First-principles data

Q: What does harmonic transition-state theory on r2SCAN+rVV10//rev-vdW-DF2 give for *BHOC(CF3)(CHC(CF3)(O)) dissociation to *hfac + *BH on Rh(211) (hfac: hexafluoroacetylacetonate) (remark: the same calculation in rev-vdW-DF2 missed its lab check on barriers; the slab's lower magnetic state isn't used; further bonds break past the saddle)?
A: The log10 k_fwd (s⁻¹) at 200 °C is 5.0, the log10 k_fwd (s⁻¹) at 300 °C is 6.4, the log10 k_fwd (s⁻¹) at 400 °C is 7.3 and the lg(k_rev/s⁻¹) at 300 °C, site-normalised, unit coverages is 5.2.